Simulation summary

Within ωB97X-D3(BJ), gaseous [CuI]2 (name: copper monoiodide dimer) is found to have a Cu-Cu distance of 2.429 Å and a shortest Cu-I distance of 2.515 Å.
Within ωB97X-D3(BJ), gaseous [(Cu(iPr-amd))2]⁺ (doublet, cation of: (N,N'-diisopropylacetamidinato)copper dimer) is found to have a Cu-Cu distance of 2.326 Å and a shortest Cu-N distance of 1.867 Å.